{"formula": "gaseous GaCpMe2", "case": "name: (cyclopentadienyl)dimethylgallium", "xc": "B2GP-PLYP-D3(BJ)//ωB97X-D3(BJ)", "remark": "not checked against measurements", "AEA [eV]": 0.11, "anion vertical detachment energy [eV]": 1.14}
{"formula": "gaseous Mo(MeCp)2", "case": "name: bis(methylcyclopentadienyl)molybdenum", "xc": "PBE0-D3(BJ)//ωB97X-D3(BJ)", "AEA [eV]": 0.42}
{"formula": "gaseous SnMe3(GeH3)", "case": "name: (germyl)trimethyltin", "xc": "CCSD(T)//ωB97X-D3(BJ)", "remark": "not checked against measurements; the ion is at best metastable", "AEA [eV]": -0.14, "anion vertical detachment energy [eV]": 1.12}
{"formula": "gaseous VH(NHMe)2", "case": "name: hydridobis(methylamido)vanadium", "xc": "ωB97M-V//ωB97X-D3(BJ)", "remark": "not checked against measurements", "AEA [eV]": 0.72}
{"formula": "gaseous MgCp(NHtBu)", "case": "name: (tert-butylamido)(cyclopentadienyl)magnesium", "xc": "B2GP-PLYP-D3(BJ)//ωB97X-D3(BJ)", "remark": "not checked against measurements; the ion is at best metastable", "AEA [eV]": -0.08, "anion vertical detachment energy [eV]": 0.52}
{"formula": "gaseous Cr(O)Et2", "case": "name: diethyloxochromium", "xc": "ωB97M-V//ωB97X-D3(BJ)", "remark": "not checked against measurements", "AEA [eV]": 1.69}
{"formula": "gaseous MoCl(NCMe)2", "case": "name: bis(acetonitrile)chloromolybdenum", "xc": "B2GP-PLYP-D3(BJ)//ωB97X-D3(BJ)", "remark": "not checked against measurements; the ion may have a lower form", "AEA [eV]": 1.44}
{"formula": "gaseous CoCp(C4H6)", "case": "name: (butadiene)(cyclopentadienyl)cobalt", "xc": "ωB97M-V//ωB97X-D3(BJ)", "remark": "not checked against measurements; the double hybrid and the other functionals disagree; a ground state's spin is unsure", "EA_ad (rearranged anion structure) [eV]": 0.29}
{"formula": "gaseous W(CO)5(PMe3)", "case": "name: pentacarbonyl(trimethylphosphine)tungsten", "xc": "r2SCAN-D4//ωB97X-D3(BJ)", "remark": "not checked against measurements; more diffuse functions might bind the anion more", "AEA [eV]": 0.51, "anion vertical detachment energy [eV]": 0.47}
{"formula": "gaseous Cr(CO)3(NH3)", "case": "name: amminetricarbonylchromium", "xc": "ωB97M-V//ωB97X-D3(BJ)", "remark": "not checked against measurements", "AEA [eV]": 0.43}
{"formula": "gaseous Cr(CO)4(N2)", "case": "name: tetracarbonyl(dinitrogen)chromium", "xc": "B2GP-PLYP-D3(BJ)//ωB97X-D3(BJ)", "remark": "not checked against measurements; spin-contaminated; this method's vertical and adiabatic electronic energies are in an impossible order, so at least one is poor", "AEA [eV]": 1.37}
{"formula": "gaseous Mo(EtCp)(CO)2", "case": "name: dicarbonyl(ethylcyclopentadienyl)molybdenum", "xc": "r2SCAN-D4//ωB97X-D3(BJ)", "AEA [eV]": 1.63}
{"formula": "gaseous WF4(NiPr2)", "case": "name: (diisopropylamido)tetrafluorotungsten", "xc": "ωB97M-V//ωB97X-D3(BJ)", "remark": "not checked against measurements", "AEA [eV]": 1.55}
{"formula": "gaseous W(C2H4)(CO)5", "case": "name: pentacarbonyl(ethylene)tungsten", "xc": "r2SCAN-D4//ωB97X-D3(BJ)", "remark": "not checked against measurements", "adiabatic electron affinity for forming the anion as weakly bound fragments [eV]": 1.03, "anion VDE (anion is a weakly bound complex of fragments) [eV]": 2.31}